| crystal | symmetry | theory | remark | highest zone-center phonon frequency [cm-1] |
|---|---|---|---|---|
| rock-salt zirconium nitride | Fm-3m | DFT (PBEsol) | without LO-TO splitting | 494 |